Computed values

[HSE] Al3PdNb2 in P63/mmc, hafnium substitutional on niobium, site fraction 1/12 (remark: doubtful: it includes the strain energy of another functional's geometry): substitution energy E_sub = 0.00 eV